calcite-type iron borate (R-3c) by r2SCAN+U → crystal density 4.23 g cm⁻³, energy above the convex hull of competing phases -20 meV/atom [measured: density = 4.28 g/cm³ (trigonal, 298 K, X-ray density)]
monoclinic BiInS (C2/m) by rev-vdW-DF2 → crystal density 6.62 g cm⁻³, energy above the convex hull of competing phases 49 meV/atom
monoclinic Sc$_{3}$Se$_{2}$S$_{2}$ (C2/m) by DFT-r2SCAN → crystal density 3.97 g cm⁻³, energy above the convex hull of competing phases 2 meV/atom, density of states at the Fermi energy 0.29 per eV per atom
Cd3(PO4)2 (P21/c) by r2SCAN+rVV10 → crystal density 5.26 g cm⁻³, energy above the convex hull of competing phases 42 meV/atom, atomization energy per atom 4.65 eV atom⁻¹
Lu5Re2O12 (C2/m) by DFT-r2SCAN → crystal density 10.08 g cm⁻³, energy above the convex hull of competing phases -26 meV/atom, atomization energy per atom 6.88 eV atom⁻¹
sillenite Bi$_{12}$TiO$_{20}$ by r2SCAN+rVV10 → crystal density 9.17 g cm⁻³, energy above the convex hull of competing phases -6 meV/atom, atomization energy per atom 4.35 eV atom⁻¹ [measured: density = 9.1 g/cm³ (sillenite, single crystal, pycnometry)]
tetragonal KNa$_{8}$In$_{4}$ (I4/mmm) by DFT-r2SCAN → crystal density 2.75 g cm⁻³, energy above the convex hull of competing phases 30 meV/atom, atomization energy per atom 1.60 eV atom⁻¹, density of states at the Fermi energy 0.39 per eV per atom
BaCaMgBi2 (Cmc21) by r2SCAN+rVV10 → crystal density 5.95 g cm⁻³, energy above the convex hull of competing phases -49 meV/atom, atomization energy per atom 3.28 eV atom⁻¹